Simulation summary

Sr₂TiO₉P₂ (Cc, #9), at a temperature of 600 K / r2SCAN meta-GGA / cubic force at classical thermal amplitudes (% of harmonic): 18 / four-phonon percentage of the total scattering rate of heat-carrying phonons: 19 / Wigner coherence term as a percentage of total κ_L: 47
MgGa2GeN4 (I-42m) / r2SCAN meta-GGA / root-mean-square displacement of Mg along one axis at 298 K: 0.068 Å / root-mean-square displacement of Ga along one axis at 298 K: 0.060 Å / root-mean-square displacement of Ge along one axis at 298 K: 0.055 Å / root-mean-square displacement of N along one axis at 298 K: 0.064 Å